First-principles data

r2SCAN+rVV10 gives MnCa<sub>2</sub>Sb<sub>2</sub> (Cmc2<sub>1</sub>, No. 36) an energy above hull of 13 meV/atom, a cohesive energy of 3.65 eV/atom, a density of 4.39 g/cm³ and a formation energy with spin-orbit coupling of -0.949 eV/atom.